TASK predicts that Cs2HfBrI5 in I4mm (remark: doubtful) has a hole effective mass m_h* harmonically averaged over directions of 0.980 mₑ.
PBEsol predicts that HfScNi4Si4 in Cmmm has a v_L (polycrystal) of 6.217 km/s, a speed of sound (shear waves, polycrystal) of 3.255 km/s and a Debye temperature from elastic wave velocities of 456.6 K.
LDA predicts that Ba4Hf3O10 in I4/mmm (under +1.5% shear between [100] and [001]) has a theoretical minimum vertical band gap of 3.574 eV.
G0W0+BSE gives TiAs2O6Cl2 in P-3 a lowest direct exciton binding energy of 1.458 eV, an energy of the lowest optically active exciton of 4.221 eV and a BSE refractive index at 589 nm of 1.866.
PBEsol predicts that TaVGe in I4/mmm has a min. optical phonon freq. at Γ (imag. as negative) of 85.90 cm^-1.
r2SCAN predicts that La2Rh4NiPdB2 in I4/mmm (-1.5% uniaxial deformation along [001]) has a DOS near E_F (about ±0.2 eV) of 0.147 states/eV per atom, an E_strain of 2.349 meV per atom and a σ (uniaxial, tension positive) of -3.352 GPa.
PBEsol gives BaZrSe2 in P63/mmc a heat of formation of -1.50 eV atom⁻¹.
PET-OMat-S (machine-learned potential) predicts that MgZnSe2 in P-4m2 (+0.75% isotropic strain within the (001) plane) has a volume per atom of 25.4 Å3/atom.